Mo (110), bare, Mo(C6H6)2 adsorbed on a full inhibitor layer of (dimethylamino)trimethylsilane (bound by SiMe3(NMe2) → SiC5H14N* + ½ H2; 2.0 per nm²), slab cell with a surface area of 1.54 nm²
functional: transition-state theory on optB88-vdW//r2SCAN+rVV10
remark: not checked against measurements; a structure isn't fully relaxed; with estimated vibrations
activation energy for molecular desorption from the Arrhenius equation at 250 °C: 0.65 eV
decadic logarithm of the molecular desorption rate constant in s⁻¹ at 150 °C: 8.6
decadic logarithm of the molecular desorption rate constant in s⁻¹ at 250 °C: 10.1
decadic logarithm of the molecular desorption rate constant in s⁻¹ at 350 °C: 11.1

amorphous In-Ga-Zn oxide (In:Ga:Zn = 1:3:6), Zn atom (bonded to 5 O at 2.02 to 2.31 Å), defect-free, quenched sample 1
functional: HSE06 on r2SCAN geometries
remark: such values missed their lab check; a learned potential made the glass
C_Q (e²qQ/h) of ⁶⁷Zn: -17.2 MHz

am-InGaZnO4, Zn atom (bonded to 5 O; 3.87 Å from the defect) at an O vacancy (charge 0; the missing O was bonded to 2 In, 1 Ga and 1 Zn; nearest metals In at 2.0 Å, In at 2.1 Å, Ga at 2.4 Å, Zn at 2.4 Å and In at 3.2 Å)
functional: HSE06 on r2SCAN geometries
remark: such values missed their lab check; a learned potential made the glass
C_Q (e²qQ/h) of ⁶⁷Zn: -9.4 MHz

elementary step Al(C2H5)2Cl* + * → Al(C2H5)2* + Cl* on Al3Ti(110) with Al termination
functional: RPBE//rev-vdW-DF2
remark: this method puts whole depositions too far uphill
ΔE_rxn (species adsorbed separately): -0.08 eV

gaseous SnH2I⁻, anion of: dihydridoiodotin
functional: ωB97M-V//ωB97X-D3(BJ)
ground-state 2S + 1 value: 1

substitutional defect Sb_Se in an unsupported 2H-WSe2 sheet one monolayer thick
functional: rev-vdW-DF2
stable charge state at midgap Fermi level: -1 e

SiO2 (amorphous, 4.1 surface OH per nm²), C atom (in C4H11O2Si; bonded to 3 H and O) of the adsorbed product of the step O-Si(nPr)(OMe)2* + H2O → O-Si(nPr)(OH)(OMe)* + MeOH (earlier: Si(nPr)(OMe)3 binds at O-H and loses OMe as MeOH), areal coverage of 0.69 per square nanometer
functional: r2SCAN on r2SCAN+rVV10 geometries
remark: one small patch, and a learned potential made the glass; the surface is metastable, as it has a lower form; the product may have lower forms
ground-state Bader charge of C: 0.51 e
Bader charge of C with the core hole (hole charge included): -0.56 e
number of electrons gained by the adsorbate on core-hole formation from Bader analysis, which overestimates the charge transfer: 0.06

In-Zn-O in the amorphous phase (In:Zn at. ratio 1:1), O atom (neighbours Zn at 2.02 Å (which has 3 O), Zn at 2.03 Å (5 O), In at 2.06 Å (5 O), In at 2.15 Å (5 O); 2.67 Å from the defect) at an O vacancy (charge 0; the missing O was bonded to 3 In and 1 Zn; nearest metals Zn at 1.8 Å, In at 2.0 Å, In at 2.5 Å, In at 2.7 Å and Zn at 2.8 Å)
functional: r²SCAN
remark: not checked against measurements; a learned potential made the glass; with the core hole its sign may differ
initial-state oxygen 1s core-electron binding energy minus its mean value in the film without defects: 0.17 eV
O 1s BE shift (initial state only, same atom, defective minus pristine): 0.38 eV

diamond cubic silicon [Fd-3m], monovacancy adjacent to substitutional N, at the global minimum of its migration energy profile
functional: HSE
remark: the same calculation in r2SCAN missed its lab check
min eig(P_ij), elastic dipole tensor, q = -1, E_F − E_VBM = 0 (positive for expansion): -26.8 eV
middle of the three eigenvalues of the elastic dipole P, charge state q = -1, Fermi level pinned at the VBM, P > 0 for expansion: -26.8 eV
largest principal value of the elastic dipole tensor in charge state -1 with the Fermi level at the VBM (positive for lattice expansion): -6.1 eV

Ru(0001), with a quarter layer of O in hcp hollows (2×2), surface Ru atom (bonded to O and 9 Ru, and to F of the adsorbate; 1.1 Å below the adsorbate-free surface's top heavy atom) beside reacted SF6 (split into F3S (with no bond to the surface) and 3 × F (on Ru)), coverage 0.99 per nm²
functional: PBEsol ΔSCF on r2SCAN+rVV10 geometries
remark: its lab check passed, but had no case like this; other products may be lower
Ru 3d5/2 core-level binding energy (CLBE, Fermi-level reference, aligned to one measured peak): 280.20 eV
ΔBE(Ru 3d5/2) vs. the substrate peak: 0.20 eV

HfO2 (amorphous, 6.7 surface OH per nm²), C atom (in C6H18HfN3; bonded to 3 H and N; one of 6 alike) of the adsorbed product of the step O-H* + Hf(NMe2)4 → O-Hf(NMe2)3* + HNMe2, areal coverage of 0.84 per square nanometer
functional: PBEsol ΔSCF on r2SCAN+rVV10 geometries
remark: its lab check passed, but had no case like this; one small patch, and a learned potential made the glass; the product may have lower forms
E_B(C 1s) (adsorbate-free surface E_vac = 0, calibrated to one experimental line): 290.16 eV

Si3N4 (amorphous, 4.3 F and 4.3 NH per nm² of surface), reaction RuO4 → RuO4* (in which the surface's N-Si bond parts), slab cell with a surface area of 1.16 nm²
functional: optB88-vdW//r2SCAN+rVV10
remark: r2SCAN+rVV10 missed its lab check on barriers; its edge-sharing tetrahedra may be unusually reactive; one patch of a glass that a learned potential made; the slab has a lower form
activation barrier from the adsorbed state: 1.04 eV
E_TS relative to the separated reactants: 0.42 eV